The (0001) surface of MoZn3 (P63/mmc) (11.1 Å film) was studied in DFT (r2SCAN), where its work function Φ equals 4.56 eV.
The (010) surface of VWAsP (Pmn21) (11.4 Å film) was studied in rMS-RPBEl, where its work function Φ equals 4.65 eV.
Within WC, CaFe2SiP (100) (I4mm) (film thickness 7.7 Å) is found to have a work function Φ of 3.63 eV.
Hf2GaN (10-10) (P6_3/mmc) (film thickness 8.3 Å) was studied in rev-vdW-DF2, where its work function Φ equals 4.12 eV.
Within DFT (r2SCAN), the (10-11) surface of GeSb2Te4 (R-3m) (11.0 Å film) is found to have a work function Φ of 4.36 eV.
Within hybrid DFT (HSE06), La2PdIn2 (001) (C2/m) (film thickness 11.3 Å) is found to have a work function Φ of 3.69 eV.
Within DFT (r2SCAN), TaAuAl (001) (P4/nmm) (film thickness 8.7 Å) (remark: doubtful) is found to have a work function Φ of 4.49 eV.
Sc3Au2Cu (110) (P4/mmm) (film thickness 9.4 Å) was studied in r2SCAN+rVV10+SOC, where its work function Φ equals 3.76 eV.
A (100) film of Pd2Au6Al (about 14 Å thick (on the ordered crystal's own axes), with Ag for the outermost Au) was studied in HISS+SOC, where its work function Φ equals 4.46 eV.
vanadyl molybdate (010) (Cm) (film thickness 5.6 Å) was studied in DFT (r2SCAN), where its work function Φ equals 5.47 eV.
Within WC, Ti3RhPt2 (110) (P4/mmm) (film thickness 8.0 Å) is found to have a work function Φ of 3.78 eV.
Within AM05, Ag4Zn (110) (C2/m) (film thickness 10.2 Å) is found to have a work function Φ of 3.84 eV.
SrBiAs (001) (Cmcm) (film thickness 6.5 Å) was studied in r2SCAN+D3(BJ)+SOC, where its work function Φ equals 3.48 eV.
The (110) surface of CaMgY2 (P4/mmm) (5.3 Å film) was studied in DFT (r2SCAN), where its work function Φ equals 3.10 eV.
ScVFe2 (110) (P4/mmm) (film thickness 8.2 Å) was studied in WC, where its work function Φ equals 3.55 eV.
La3ZnIn2 (110) (P4/mmm) (film thickness 10.6 Å) was studied in WC, where its work function Φ equals 2.34 eV.